Simulation summary

| Formula | Space group | System | Theory | Remark | Result |
|---|---|---|---|---|---|
| TiSi | Cmmm | substitutional tantalum on the titanium site (Ta_Ti), 1 in every 16 substituted | GGA-PBE | - | electronic density of states near the Fermi level (within about 0.4 eV) 0.616 states/eV per atom |
| Ta6S6AsSe5 | Cm | large pair separation | rev-vdW-DF2 | - | electronic density of states near the Fermi level (within about 0.4 eV) 0.670 states/eV per atom |
| Nb2C | P-3m1 | substitutional nitrogen on the carbon site (N_C), biaxial ε_∥ = -1% on (0001), 25% N | revPBE | - | electronic density of states near the Fermi level (within about 0.4 eV) 0.437 states/eV per atom |
| NbO | Pm-3m | neutral oxygen vacancy defect (Vac_O), periodic cell with 24 atoms | GGA-PBEsol | - | electronic density of states near the Fermi level (within about 0.4 eV) 0.408 states/eV per atom |
| Fe | I4/mmm | neutral H interstitial, 32-atom cell | GGA-PBE | doubtful: the result may have an error that comes from the set-up or the analysis | electronic density of states near the Fermi level (within about 0.4 eV) 1.253 states/eV per atom |
| NbMo3Se8 | Pmm2 | neutral molybdenum vacancy defect (Vac_Mo) (site 3 of 3), periodic cell with 24 atoms | r²SCAN | - | electronic density of states near the Fermi level (within about 0.4 eV) 0.588 states/eV per atom |
| NbMoS2Se2 | P3m1 | substitutional tungsten on the molybdenum site (W_Mo), 1 in every 4 substituted | RPBE | doubtful | electronic density of states near the Fermi level (within about 0.4 eV) 0.381 states/eV per atom |
| β-Ti3Au | - | - | rSCAN | - | electronic density of states near the Fermi level (within about 0.4 eV) 1.005 states/eV per atom |
| YSc5N6 | P-3m1 | substitutional aluminum on the scandium site (Al_Sc) (site 3 of 3), 1 in every 15 substituted | GGA-PBEsol | - | electronic density of states near the Fermi level (within about 0.4 eV) 0.038 states/eV per atom |
| GaAlPN | Pmm2 | - | RPBE | doubtful | electronic density of states near the Fermi level (within about 0.4 eV) 0.047 states/eV per atom |
| BaSn3 | P63/mmc | - | LAK | - | electronic density of states near the Fermi level (within about 0.4 eV) 0.432 states/eV per atom |
| body-centered cubic Mo | - | substitutional tantalum dopant (Ta_Mo), 1 in every 32 substituted | GGA-PBE | - | electronic density of states near the Fermi level (within about 0.4 eV) 0.624 states/eV per atom |
| TaMo2CrN4 | P-6m2 | - | TPSS | - | electronic density of states near the Fermi level (within about 0.4 eV) 0.478 states/eV per atom |
| GeSi2C2Sn | P3m1 | neutral germanium vacancy defect (Vac_Ge) (site 2 of 2), periodic cell with 48 atoms | r2SCAN+rVV10 | - | electronic density of states near the Fermi level (within about 0.4 eV) 0.077 states/eV per atom |
| CdNiO2 | R-3m | neutral antisite cadmium on the nickel sublattice (Cd_Ni), periodic cell with 28 atoms | GGA-PBEsol | doubtful | electronic density of states near the Fermi level (within about 0.4 eV) 0.151 states/eV per atom; spin polarization around the Fermi energy -7.44 % |
| Hf2TiVO8 | Cmm2 | - | GGA-PBE | doubtful | electronic density of states near the Fermi level (within about 0.4 eV) 0.278 states/eV per atom; spin polarization around the Fermi energy 97.85 % |